Computed values

- CrSbF10 (space group P2_1/c): r²SCAN+U+rVV10 density of states effective mass for electrons 19 m_0, effective DOS Nc (T = 300 K) 2e+21 cm^-3, energy of the next same-spin conduction band above the lowest conduction band 0.00 eV, E_CBM(opposite spin) − E_CBM 0.89 eV, effective hole mass 39 m_0, effective hole mass for density of states calculations 13 m_0
- LaNbRuGe2 (space group I-4m2): DFT-r2SCAN intensity reflection coefficient at 450 nm 52 %, intensity reflection coefficient at 550 nm 46 %, intensity reflection coefficient at 633 nm 51 %, intensity reflection coefficient at 650 nm 52 %
- Ba2ZnFeO6 (space group Fm-3m): DFT-HSE06 calculated VBM–CBM gap 0.00 eV
- ZnTa4Te4Se4 (space group F-43m): r²SCAN+rVV10 3d orbital population per Zn atom (occupied states) 10, mean energy of the filled zinc 3d states measured from the valence band edge -7.05 eV, 5d orbital population per Ta atom (occupied states) 3.9, mean energy of the filled tantalum 5d states measured from the valence band edge -2.54 eV, 5s orbital population per Te atom (occupied states) 1.8, mean energy of the filled tellurium 5s states measured from the valence band edge -11.14 eV
- MnCo5Ga2 (space group I4/mmm): DFT-r2SCAN DOS at EF 0.27 per eV per atom
- Na6VH8 (space group Fm-3m): DFT-r2SCAN ⟨V_Bader⟩(Na) 9.9 Å^3, ⟨V_Bader⟩(V) 13.4 Å^3, ⟨V_Bader⟩(H) 15.7 Å^3
- ordered Sr0.5Ca0.5GaSi (space group P6_3/mmc): DFT-r2SCAN Drude plasma frequency 3.84 eV, Fermi velocity vF (rms) 6.19 ×10⁵ m/s, interconnect figure of merit ρλ 21.2 ×10⁻¹⁶ Ω m², min. plasma freq. 2.90 eV, largest intraband plasma frequency 4.24 eV, resistivity × MFP along the best axis 17.4 ×10⁻¹⁶ Ω m²
- Ba2SrSi6O12N2 (space group P-3): DFT-r2SCAN EFG Vzz (Ba) 4.61 ×10²¹ V/m², asymmetry parameter of the electric field gradient at Ba 0.00, abs(CQ) for Ba 26.3 MHz, highest Ba NQR frequency 13.1 MHz, EFG Vzz (Sr) 10.6 ×10²¹ V/m², asymmetry parameter of the electric field gradient at Sr 0.00